DFT results

Compound  Space group  System  Theory  Remark  Surface formation energy [J m⁻²]
strontium zincate  Pnma, orthorhombic  (100) facet, 11.6 Å film  PET-MAD-S 1.6 (machine-learned potential)  doubtful: the cells may differ in a second way, such as a distortion that only some of them made, so their differences needn't come from the stated change  1.34
Li2CaAg2P2  R-3m, rhombohedral  (10-11) facet, 3.6 Å film  PET-OMat-S (machine-learned potential)  -  0.88
CaHfNi2  P4/mmm, tetragonal  (110) facet, 4.5 Å film  DFT (PBEsol)  -  1.20
ZrTaAg  P4/nmm, tetragonal  (100) facet, 8.5 Å film  r2SCAN+rVV10  doubtful: it includes the strain energy of another functional's geometry  2.20
Hf3ZrRh2  P4/mmm, tetragonal  (110) facet, 4.6 Å film  PET-OMAD-S (machine-learned potential)  -  1.46
Mn3Pt2Ni5  Pmmm  (110) surface, 4.2 Å film  DFT (PBEsol)  -  2.03
VMoF6  R-3  (10-10) surface, 4.5 Å film  DFT (PBEsol)  -  0.54
UCo  I213, cubic  (110) facet, 4.4 Å film  MACE-MPA-0 (machine-learned potential)  -  1.87
Ir2CoAl4  R-3m, rhombohedral  (0001) facet, 13.3 Å film  SevenNet-l3i5 (machine-learned potential)  -  1.14
Nb8In  I4/mmm, tetragonal  (110) facet, 13.9 Å film  PET-OMat-S (machine-learned potential)  -  2.24
YScPd  P-62m, hexagonal  (10-10) facet, 18.3 Å film  r2SCAN meta-GGA  -  1.26
LiNbWO6  P-421m  (100) surface, 4.7 Å film  r2SCAN+rVV10  doubtful: it includes the strain energy of another functional's geometry  1.00
PtPd2Cu  Cmcm  (001) surface, 3.8 Å film  DFT (PBEsol)  -  1.96
NaBi2NbO6  P21/c, monoclinic  (010) facet, 12.1 Å film  r2SCAN+D3(BJ)-ATM  -  0.73
Mg2Sc2Cu  I4/mmm, tetragonal  (110) facet, 4.6 Å film  r2SCAN meta-GGA  -  1.11
barium nickel trioxide  P63mc, hexagonal  (11-20) facet, 5.6 Å film  HSE06 hybrid DFT  doubtful: it includes the strain energy of another functional's geometry  0.87
Y2Ga2Se  R-3m  (11-20) surface, 8.2 Å film  SevenNet-0 (machine-learned potential)  -  0.85
KZnP  P63/mmc  (11-20) surface, 6.1 Å film  r2SCAN meta-GGA  -  0.62
Zr2Co2Al  P4/mbm, tetragonal  (100) facet, 3.4 Å film  HSE06 hybrid DFT  doubtful: it includes the strain energy of another functional's geometry  1.97
MgPb6S7  C2/m, monoclinic  (001) facet, 9.1 Å film  DFT (PBEsol)  -  0.29
Ca2Pt2Pd2P3  I-4m2, tetragonal  (100) facet, 8.2 Å film  HSE06 hybrid DFT  doubtful: it includes the strain energy of another functional's geometry  1.31
YAu3Ga2  C2/m  (100) surface, 7.6 Å film  r2SCAN meta-GGA  -  1.10
arsenopyrite-type rhodium diphosphide  P21/c, monoclinic  (100) facet, 10.6 Å film  optB88-vdW  doubtful: it includes the strain energy of another functional's geometry  1.29
FeB-type hafnium monosilicide  Pnma, orthorhombic  (001) facet, 7.8 Å film  SevenNet-l3i5 (machine-learned potential)  -  2.12